Simulation summary

With r2SCAN on r2SCAN+rVV10 geometries, we obtain for an O atom (bonded to H and C; accepting an H bond from O, donating an H bond to O) of intact adsorbed hexafluoroacetylacetone (enol) on hydroxylated monoclinic (-111) HfO2 with surface densities of 2.3 × 10¹⁴ cm⁻² terminal OH, 2.3 × 10¹⁴ cm⁻² bridging OH and 2.3 × 10¹⁴ cm⁻² H2O (coverage 0.76 per nm²) (remark: at best metastable, as a reacted form is lower; a bond of the surface opens) a Bader charge of O (ground state) of -1.20 e, a Bader charge of O (with the core hole, counting its charge) of -0.72 e and an adsorbate's gain of Bader electrons with the core hole (which overstates the charge transfer) of 0.24. Calculations on an O atom (in C4FeO4; bonded to C; O-C 1.14 Å; one of 2 alike) of the adsorbed product of the step Fe(CO)5 → Fe(CO)4* + CO on silanol-terminated SiO2 (α-cristobalite, (101) face) with 4.9 single ≡Si–OH sites per nm² (coverage 0.61 per nm²) with r2SCAN on r2SCAN+rVV10 geometries (remark: the product may have lower forms; less sure, as electrons probably drifted into a level that the hole pulls down) yield a Bader charge of O (with the core hole, counting its charge) of -0.67 e and an adsorbate's gain of Bader electrons with the core hole (which overstates the charge transfer) of 0.10.